An In atom (neighbours O at 2.02, 2.10, 2.13, 2.14 and 2.40 Å; nearest metal Zn at 2.90 Å; 2.48 Å from the defect) at an O vacancy (charge +1; the missing O was bonded to 2 In and 1 Zn; nearest metals Zn at 1.9 Å, In at 2.2 Å, In at 2.5 Å, Zn at 2.8 Å and Zn at 3.1 Å) in a-InGaZnO$_{4}$ obtained at a quenching rate of 270 K ps⁻¹ was studied in r2SCAN (remark: not checked against measurements; a learned potential made the glass; this method's Ga and In couplings were 30 to 70% too small in two measured radicals; the isotropic part lacks core polarization; this form is never the stable one in HSE06), where its isotropic ¹¹⁵In hyperfine coupling equals 50.9 MHz, its principal ¹¹⁵In hyperfine value (smallest in size) equals 49.5 MHz, its principal ¹¹⁵In hyperfine value (middle in size) equals 50.3 MHz and its principal ¹¹⁵In hyperfine value (largest in size) equals 53.1 MHz.